| crystal | space group | functional | result |
|---|---|---|---|
| Ba$_2$InPuO$_6$ | I4/m | r2SCAN+U | nearest-neighbour bond length d(Pu–O) 2.13 Å; nearest-neighbour bond length d(In–O) 2.17 Å; nearest-neighbour bond length d(Ba–O) 2.82 Å |
| CoPdRh$_2$O$_6$ | Cmmm | HSE | calculated band gap E$_g$ 0.0 eV |
| LiFe$_2$I$_2$Br$_6$ | P$\bar{1}$ | r2SCAN+U+rVV10 | volume 34 Å³/atom |
| Ba3Sn2 | P43212 | HSE | calculated band gap E$_g$ 0.8 eV |
| zinc nitride fluoride | I$\bar{4}$2d | r²SCAN | nearest-neighbour bond length d(Zn–N) 1.90 Å; nearest-neighbour bond length d(Zn–F) 2.23 Å |
| SrScPuO$_6$ | P$\bar{3}$1c | r2SCAN+U | nearest-neighbour bond length d(Pu–O) 2.00 Å; nearest-neighbour bond length d(Sc–O) 2.11 Å; nearest-neighbour bond length d(Sr–O) 2.54 Å |
| Sr$_2$AgAu$_3$Sn$_4$ | P$\bar{4}$m2 | r²SCAN | DOS(E$_F$) 0.35 per eV per atom |
| WCo$_6$Al$_5$ | Cmmm | r²SCAN | W 5d projected DOS at the Fermi level (states/eV per W atom) 0.47; Co 3d projected DOS at the Fermi level (states/eV per Co atom) 0.39; Al 3p projected DOS at the Fermi level (states/eV per Al atom) 0.15 |
| CsIn$_2$VCl$_6$ | P2$_1$/c | r2SCAN+U+rVV10 | average net Bader charge per Cs atom 0.86 e; average net Bader charge per In atom 0.80 e; average net Bader charge per V atom 1.75 e; average net Bader charge per Cl atom -0.70 e |
| Mg$_8$Au$_3$Bi$_2$ | Cmmm | r²SCAN | volume 23 Å³/atom |
| K$_2$Sb$_2$TeS$_3$ | P1 | r2SCAN+rVV10 | E$_{hull}$ 29 meV/atom; E$_{coh}$ 3.17 eV per atom; calculated density 3.58 g/cm^3; formation energy per atom including spin-orbit coupling -0.770 eV per atom |
| Mg$_3$NiRh$_2$Sn$_3$ | P$\bar{6}$2m | r²SCAN | principal EFG component V$_{zz}$ at the Mg site -1.05 ×10²¹ V/m²; EFG asymmetry (Mg) 0.60; Mg quadrupolar coupling constant C$_Q$ (absolute value) 5.05 MHz; position of the highest-frequency peak in the magnesium NQR spectrum 1.43 MHz; principal EFG component V$_{zz}$ at the Ni site 4.74 ×10²¹ V/m²; EFG asymmetry (Ni) 0.00 |
| KBaMnH$_6$ | F$\bar{4}$3m | r²SCAN | nearest-neighbour bond length d(Mn–H) 1.66 Å; nearest-neighbour bond length d(Ba–H) 2.83 Å; nearest-neighbour bond length d(K–H) 2.83 Å |
| Na$_4$B$_2$O$_5$ | C2/c | r2SCAN shifted to the HSE06 gap | refractive index in the long-wavelength limit 1.53; clamped-ion dielectric permittivity ε(∞) 2.33; refractive index at 589 nm 1.54; birefringence Δn at long wavelengths 0.037; birefringence at a wavelength of 589 nm 0.038; Abbe number V$_d$ 63 |
| barium platinate | C2/m | r²SCAN | 44 component of the elastic stiffness tensor in Voigt notation 10.0 GPa; 55 component of the elastic stiffness tensor in Voigt notation 32.4 GPa; 66 component of the elastic stiffness tensor in Voigt notation 32.0 GPa; 15 component of the elastic stiffness tensor in Voigt notation 18.1 GPa; 25 component of the elastic stiffness tensor in Voigt notation 5.6 GPa; 35 component of the elastic stiffness tensor in Voigt notation -14.9 GPa |
| fluorine | Cmce | r2SCAN+rVV10 | Bader volume averaged over F sites 13.0 Å3 |
| Ba$_2$RhAu | P2$_1$/m | r²SCAN | elastic shear modulus 13.5 GPa; tensile modulus 35.8 GPa; negative ratio of transverse to axial strain 0.32; calculated density 7.77 g/cm^3; hydrostatic bulk modulus 33.2 GPa; universal anisotropy 0.30 |
| Ba$_2$Pd$_2$Bi$_3$ | Cmcm | r2SCAN+rVV10 | ΔE$_f$ -0.7 eV per atom |
| Ba$_3$YU$_2$O$_9$ | Cm | r2SCAN+U | electron effective mass along b 13 m_e; electron effective mass at 13° from c* 20 m_e; electron effective mass along a direction 13° from [100] 24 m_e |
| Ag$_3$(SO$_4$)Cl | P$\bar{4}$3m | r²SCAN | E$_{hull}$ 34 meV/atom; E$_{coh}$ 3.57 eV per atom; calculated density 5.40 g/cm^3 |
| ZnNiVO$_4$ | Imma | r2SCAN+U | depth of the other spin channel's band edge below the valence band maximum 1.05 eV; absolute difference between majority- and minority-spin CBM energies 0.73 eV |
| TmCuAs$_2$ | P4/nmm | r²SCAN | 5d-projected electron count per Tm site in the occupied bands 2.2; 3d-projected electron count per Cu site in the occupied bands 9.7; occupied Cu 3d band center relative to the Fermi level -3.05 eV; 4s-projected electron count per As site in the occupied bands 1.6; occupied As 4s band center relative to the Fermi level -11.16 eV; 4p-projected electron count per As site in the occupied bands 3.7 |
| La$_3$Ag$_2$Al$_9$ | Immm | r²SCAN | elastic shear modulus 47.9 GPa; tensile modulus 119 GPa; negative ratio of transverse to axial strain 0.24; calculated density 4.92 g/cm^3; hydrostatic bulk modulus 76.5 GPa; universal anisotropy 0.32 |
| Nd$_5$CuBi$_3$ | P6$_3$/mcm | r2SCAN+rVV10 | free-carrier plasma frequency 2.78 eV; √⟨v_F²⟩ 3.16 ×10⁵ m/s; resistivity–mean free path product (ρλ) 22.0 ×10⁻¹⁶ Ω m²; lowest Drude plasma frequency 1.62 eV; max. plasma freq. 4.23 eV; ρλ along the most favorable axis 9.98 ×10⁻¹⁶ Ω m² |